First-principles data

AsP (P21/m), sheet, 4 layers by vdW-DF2 → ionization potential 5.0 eV
PtSe₂Br₂ (C2/m), two-dimensional crystal, thickness of 2 layers by HSE06+D3 → ionization potential 6.5 eV
(010) ordered Mg₀.₅Cd₀.₅S surface (Pmmn), 10.6-Å-thick slab by HSE06 → ionization potential 5.9 eV
(100) CsRbBi₂S₄ surface (C2), 15.7-Å-thick slab by HSE06 → ionization potential 4.9 eV
(100) KTlS surface (P2₁/m), 22.2-Å-thick slab by LDA → ionization potential 3.6 eV
(010) CaCO₃-IIIb surface, 12.1-Å-thick slab by HSE06 → ionization potential 7.5 eV
ordered SnS₀.₅Se₁.₅ (Cm), two-dimensional crystal, thickness of 2 layers by LAK (remark: doubtful) → ionization potential 6.3 eV
U₄O₈BrCl₃, two-dimensional crystal by GGA-PBEsol (remark: doubtful) → ionization potential 5.7 eV
CuHgO2 (C2/m), (010) surface, 6.0 Å film by GGA-PBEsol → ionization potential 5.3 eV
SnPt₂S₂Se₄ (C2/m), two-dimensional crystal, 1 ML by optB88-vdW → ionization potential 6.1 eV
CuTeSeCl (P2₁/c), two-dimensional crystal, 1 ML by MS1 → ionization potential 5.2 eV
Pb2SnS3, (100) film, about 8 Å thick ({110} on the underlying cubic axes), with Cd for the outermost Pb by vdW-DF-cx → ionization potential 5.0 eV
LuSbI₆ (C2), two-dimensional crystal, thickness of 3 layers by LDA → ionization potential 6.4 eV
(001) scheelite-type NaReO₄ surface, 8.7-Å-thick slab by r²SCAN → ionization potential 8.4 eV
(100) InGa₄P₄Sb surface (Imm2), 7.9-Å-thick slab by MS-B86bl → ionization potential 5.1 eV
(112̄0) Ca₂AsI surface (R3̄m), 10.8-Å-thick slab by rev-vdW-DF2 → ionization potential 4.1 eV